Calculated properties

yttrium hafnium zirconium nitride (YHf<sub>2</sub>Zr<sub>3</sub>N<sub>6</sub>) [No. 12] / DFT-PBEsol / bulk modulus B 255 GPa
nickel zinc arsenide (NiZnAs) [No. 216] / MS-PBEl / electronic DOS in a window of about ±0.4 eV centered on the Fermi energy 0.410 states/eV per atom
Pb<sub>6</sub>STe<sub>4</sub>Se [No. 8] / DFT-PBEsol / formation energy per atom -0.41 eV per atom
Ca2Pd [P-62m], (10-10) surface, 13.6 Å film / DFT (LDA) / computed band gap E<sub>g</sub> 0.00 eV
InAl<sub>3</sub>P<sub>2</sub>Sb<sub>2</sub> [No. 156], (11-20) surface plane, film thickness 4.2 Å / DFT-HSE06 / computed E<sub>g</sub> (direct) 2.547 eV
chromium manganese silicide (CrMn<sub>2</sub>Si) [No. 123] / OFR2 / electronic DOS in a window of about ±0.4 eV centered on the Fermi energy 0.711 states/eV per atom
pyrite-type RuO<sub>2</sub>, Bi on the Ru site (Bi<sub>Ru</sub>), 25% Bi doping / DFT-PBEsol / electronic DOS in a window of about ±0.4 eV centered on the Fermi energy 0.590 states/eV per atom
rubidium yttrium thallium iodide (RbYTl<sub>2</sub>I<sub>6</sub>) [No. 146] / DFT-PBEsol / volume per atom 46.2 Å^3/atom
PdCu<sub>2</sub>Sn<sub>4</sub> intermetallic [No. 166] / MACE-MPA-0 (machine-learned potential) / second-order elastic constant C<sub>44</sub> 23.55 GPa / Hill-averaged Poisson ratio 0.368 / isotropic aggregate V<sub>P</sub> 3.450 km/s / S-wave velocity of the polycrystalline material 1.579 km/s / Debye temperature derived from elastic moduli 191.4 K
Hf7TiC8 [C2/m], Sc substituting for Hf (site 4 of 4), 1 in 14 / DFT-r2SCAN / lattice parameter along the a axis 11.29 Å / unit-cell parameter b 6.518 Å / lattice parameter c 5.639 Å / ⟨d⟩ from the doped site to its 6 NNs 2.324 Å / lattice volume change on a per-atom basis 0.006 %
ZrRuCoGa intermetallic [No. 216], (110) surface plane, film thickness 8.6 Å / DFT-PBEsol / surface energy 2.16 J/m^2
Au<sub>3</sub>AgSn<sub>3</sub> intermetallic [No. 148], Zn on the Ag site (Zn<sub>Ag</sub>), 1/4 substitution / DFT-r2SCAN / electronic DOS in a window of about ±0.4 eV centered on the Fermi energy 0.348 states/eV per atom
NbRh intermetallic [No. 51], Cd on the Rh site (Cd<sub>Rh</sub>) (site 2 of 2), 8.33% Cd doping / DFT (LDA) / electronic DOS in a window of about ±0.4 eV centered on the Fermi energy 0.885 states/eV per atom
Ba<sub>3</sub>Tb<sub>2</sub>O<sub>5</sub>Cl<sub>2</sub> [No. 139], Br on the Cl site (Br<sub>Cl</sub>), 1/4 substitution / DFT-PBEsol (remark: doubtful: the run may have ended in a false, metastable or unconverged electronic or spin state) / substitutional energy 0.57 eV
RaB<sub>2</sub>SnO<sub>6</sub> [No. 148], N on the O site (N<sub>O</sub>), 1/18 substitution / rMS-RPBEl / net spin magnetic moment per cell 1 Bohr magnetons / largest local magnetic moment (spin contribution) 0.579 Bohr magnetons
monoclinic NiWO<sub>4</sub>, (010) surface plane, film thickness 16.9 Å / r2SCAN+rVV10 (remark: not the ground state) / net magnetization 0.33 μ_B/atom
WPd<sub>7</sub> intermetallic [No. 139] / PET-OMat-S (machine-learned potential) / bulk modulus B 178 GPa
NbRhCo4 [F-43m] / MS-B86bl / electronic DOS in a window of about ±0.4 eV centered on the Fermi energy 1.067 states/eV per atom / spin polarisation of the electronic states near the Fermi level -56.24 % / largest local magnetic moment (spin contribution) 1.643 Bohr magnetons
CaS<sub>2</sub>O<sub>6</sub> [No. 146], sheet, 2 monolayers / DFT-r2SCAN / IP 8.56 eV
CuI2O6 [P21], F substituting for O (site 3 of 6), 1 in 24 / r2SCAN+rVV10 (remark: doubtful: it includes the strain energy of another functional's geometry) / substitutional energy -0.56 eV
TaNb<sub>2</sub>W<sub>13</sub> intermetallic [No. 38] / SG4 (remark: doubtful: it includes the strain energy of another functional's geometry) / mixing enthalpy with respect to Amm2 Ta<sub>3</sub>W<sub>13</sub> and Amm2 Nb<sub>3</sub>W<sub>13</sub> 1.354 meV per atom
yttrium nickel fluoride (Y<sub>2</sub>NiF<sub>8</sub>) [No. 12], (110) surface plane, film thickness 5.5 Å / HSE03 / computed band gap E<sub>g</sub> 5.91 eV
calcium magnesium selenide (Ca<sub>4</sub>MgSe<sub>5</sub>) [No. 166], neutral vacant Se site (Va<sub>Se</sub>) (site 3 of 3), 40-atom supercell, elemental reference states / DFT-PBEsol / formation energy 4.26 eV
manganese sulfide (MnS<sub>2</sub>) [No. 6], neutral interstitial H (H<sub>i</sub>), supercell size: 24 atoms / vdW-DF2 / electronic DOS in a window of about ±0.4 eV centered on the Fermi energy 0.348 states/eV per atom / spin polarisation of the electronic states near the Fermi level 11.28 % / net spin magnetic moment per cell 0.610 Bohr magnetons / largest local magnetic moment (spin contribution) 2.605 Bohr magnetons
cesium selenide (Cs<sub>2</sub>Se), (010) film, ≈10 Å thick, Cs → Tl substitution at the outermost Cs sites / DFT-r2SCAN / IP 4.54 eV
BaSrNiMoO<sub>6</sub> [No. 216] / DFT-PBEsol (remark: doubtful) / directional harmonic mean hole mass ⟨1/m<sub>h</sub>*⟩⁻¹ 0.691 m_e
Ir<sub>8</sub>Al intermetallic [No. 139], (001) surface plane, film thickness 3.8 Å / DFT-PBEsol / electronic DOS in a window of about ±0.2 eV centered on the Fermi energy 1.693 states/eV per atom
palladium gold tin arsenide (Pd<sub>3</sub>Au<sub>2</sub>SnAs<sub>2</sub>) [No. 8] / DFT-r2SCAN (remark: doubtful: it relaxed to a cell whose proportions differ from the given one's by over 8%) / electronic DOS in a window of about ±0.4 eV centered on the Fermi energy 0.394 states/eV per atom / mixing enthalpy with respect to Immm Au<sub>5</sub>SnAs<sub>2</sub> and Immm Pd<sub>5</sub>SnAs<sub>2</sub> -9.854 meV per atom
nickel aluminum sulfide (NiAlS<sub>2</sub>) [No. 122], Pt on the Ni site (Pt<sub>Ni</sub>), 25% Pt doping / r2SCAN+SOC / net spin magnetic moment per cell 3.963 Bohr magnetons / maximum magnitude of the site-projected orbital moment 0.103 Bohr magnetons
gallium arsenide (GaAs) [No. 136], (100) surface plane, film thickness 17.3 Å / DFT-HSE06 / average nearest-neighbor distance 2.433 Å / separation of the film's two opposite outermost atomic planes 15.28 Å / shortest interatomic distance d<sub>min</sub> 2.377 Å
CdSnGeO<sub>5</sub> [No. 15], neutral vacant Sn site (Va<sub>Sn</sub>), supercell size: 32 atoms / DFT-PBEsol / net spin magnetic moment per cell 4 Bohr magnetons / largest local magnetic moment (spin contribution) 0.776 Bohr magnetons
Nb<sub>3</sub>Al<sub>2</sub> intermetallic [No. 127], (100) surface plane, film thickness 13.9 Å / DFT-r2SCAN / electronic DOS in a window of about ±0.2 eV centered on the Fermi energy 0.628 states/eV per atom